Within PBEsol ΔSCF on r²SCAN+rVV10 geometries, an N atom (bonded to 2 C and Si, and to Hf of the surface) of intact adsorbed SiMe3(NMe2) on amorphous HfO2 with 6.7 F per nm² (coverage 0.84 per nm²) (remark: its lab check passed, but had no case like this; one small patch, and a learned potential made the glass; the surface is metastable, as it has a lower form) is found to have a core-level N 1s binding energy (from the vacuum level of the adsorbate-free surface, calibrated to one measured line) of 404.92 eV.

Within HSE06 ΔSCF on r²SCAN+rVV10 geometries, an N atom (bonded to 2 H and C, and to Si of the surface; donating an H bond to Cl) of intact adsorbed BuNH2 on dimerized Si(100) (2×1) with a monolayer of Cl, one on each dimer atom (adsorbate coverage of 0.85 per nm²) is found to have a core-level N 1s binding energy (from the vacuum level of the adsorbate-free surface, calibrated to one measured line) of 406.30 eV.

An N atom (in C4H12N2Si; bonded to 2 C and Si, and to Ru of the surface) of reacted SiH2(NMe2)2 (split into C4H12N2Si (on O and Ru) and 2 × H (on Ru)) on (2×2)-O/Ru(0001) (0.25 ML, hcp hollow) (adsorbate coverage of 0.99 per nm²) was studied in PBEsol ΔSCF on r²SCAN+rVV10 geometries (remark: its lab check passed, but had no case like this; other products may be lower), where its core-level N 1s binding energy (from the Fermi level, calibrated to one measured line) equals 398.84 eV.

Within HSE06 ΔSCF on r²SCAN+rVV10 geometries, an N atom (in C4H13N2Si; bonded to 2 C and Si; one of 2 alike) of the adsorbed product of the step N-H* + SiH(NMe2)3 → N-SiH(NMe2)2* + HNMe2 on Si₃N₄(0001) (β phase, NH₂: 6.0 nm⁻², NH: 6.0 nm⁻²) (adsorbate coverage of 0.67 per nm²) (remark: its lab check passed, but had no case like this; the product may have lower forms) is found to have a core-level N 1s binding energy (from the vacuum level of the adsorbate-free surface, calibrated to one measured line) of 402.67 eV and a core-level N 1s binding-energy shift (relative to the substrate's own line) of 2.23 eV.

Within PBEsol ΔSCF on r²SCAN+rVV10 geometries, an N atom (bonded to 2 C and Ta, and to Si of the surface) of intact adsorbed Ta(NMe2)5 on bare CoSi2(111), ending in a Si-Co-Si trilayer (coverage 0.91 per nm²) (remark: its lab check passed, but had no case like this; at best metastable, as a reacted form is lower) is found to have a core-level N 1s binding energy (from the Fermi level, calibrated to one measured line) of 399.12 eV.

An N atom (bonded to 1 Al at 1.99 Å and 5 Ta at 2.19 to 2.28 Å; in the electrode's outer plane) in a stack of TaN(001)–amorphous Al₂O₃–TaN(001) junction with O added at an areal density of 4.8 nm⁻² was studied in r²SCAN ΔSCF (remark: atoms' shifts narrowly missed their lab check; one small model of the interface; the stack has a lower, rebuilt form), where its core-level N 1s binding energy (from the Fermi level, calibrated to one measured line) equals 397.67 eV and its core-level N 1s binding-energy shift (relative to the mean line inside the electrode) equals -0.48 eV.

Within PBEsol ΔSCF on r²SCAN+rVV10 geometries, an N atom (in C12H34N4Zr; bonded to H, 2 C and Zr; donating an H bond to O) of reacted Zr(NEtMe)4 (turned into C12H34N4Zr (with H2 from the slab, on O)) on silanol-terminated SiO₂ (α-cristobalite, (101) face) with 4.9 single ≡Si–OH sites per nm² (adsorbate coverage of 0.61 per nm²) (remark: its lab check passed, but had no case like this; other products may be lower) is found to have a core-level N 1s binding energy (from the vacuum level of the adsorbate-free surface, calibrated to one measured line) of 404.94 eV.

An N atom (in C9H24HfN3; bonded to 2 C and Hf; one of 3 alike) of the adsorbed product of the step O-H* + Hf(NEtMe)4 → O-Hf(NEtMe)3* + HNEtMe on hydroxylated β-Ga2O3(010), with 5.8 terminal OH and 5.8 bridging OH per nm² (coverage 0.73 per nm²) was studied in PBEsol ΔSCF on r²SCAN+rVV10 geometries (remark: its lab check passed, but had no case like this; the product may have lower forms), where its core-level N 1s binding energy (from the vacuum level of the adsorbate-free surface, calibrated to one measured line) equals 401.92 eV.

Within r²SCAN ΔSCF on r²SCAN+rVV10 geometries, an N atom (bonded to H and 2 C, and to Ir of the surface) of intact adsorbed pyrrole on bare Ir(111) slab (adsorbate coverage of 0.98 per nm²) (remark: its lab check passed, but had no case like this) is found to have a core-level N 1s binding energy (from the Fermi level, calibrated to one measured line) of 400.26 eV.

An N atom (bonded to 3 C; one of 2 alike) of intact adsorbed 1,3-dimethylimidazol-2-ylidene on bare TiN(100) (coverage 0.86 per nm²) was studied in r²SCAN ΔSCF on r²SCAN+rVV10 geometries (remark: its lab check passed, but had no case like this; the hole is probably overscreened in this small cell), where its core-level N 1s binding energy (from the Fermi level, calibrated to one measured line) equals 401.68 eV, its core-level N 1s binding-energy shift (relative to the substrate's own line) equals 4.46 eV and its final-state (screening) part of the N 1s shift (relative to the substrate's own line) equals 0.97 eV.

An N atom (in C2H6N; bonded to 2 C, and to Mg of the surface) of the adsorbed product of the step SiMe3(NMe2) → SiMe3* + NMe2* on bare MgO(100) (coverage 0.71 per nm²) was studied in PBEsol ΔSCF on r²SCAN+rVV10 geometries (remark: its lab check passed, but had no case like this; the product may have lower forms), where its core-level N 1s binding energy (from the vacuum level of the adsorbate-free surface, calibrated to one measured line) equals 400.69 eV.

An N atom (bonded to 2 C and Zr, and to In of the surface) of intact adsorbed Zr(NMe2)4 on clean amorphous InGaZnO₄ (adsorbate coverage of 0.86 per nm²) was studied in r²SCAN ΔSCF on r²SCAN+rVV10 geometries (remark: its lab check passed, but had no case like this; one small patch, and a learned potential made the glass; partly dissociated, with a bond stretched by over 18%), where its core-level N 1s binding energy (from the vacuum level of the adsorbate-free surface, calibrated to one measured line) equals 403.82 eV.